r²SCAN ΔSCF on r²SCAN+rVV10 geometries gives a Hf atom (in ClHf; bonded to Cl, and to 4 O of the surface) of the adsorbed product of the step O-H* + (O)2HfCl2* → (O)3HfCl* + HCl (earlier: HfCl4 binds at O-H and loses Cl as HCl, then the grafted group loses Cl as HCl to another O-H) on hydroxylated (001) surface of monoclinic HfO₂ with 7.6 bridging OH groups per nm² (areal coverage of 0.95 per square nanometer) (remark: its lab check passed, but had no case like this; the product may have lower forms; less sure for a transition metal in a compound) a core-level Hf 4f7/2 binding-energy shift (relative to the substrate's own line) of -0.35 eV, an initial-state part of the Hf 4f7/2 shift (relative to the substrate's own line) of -0.62 eV and a final-state (screening) part of the Hf 4f7/2 shift (relative to the substrate's own line) of 0.27 eV.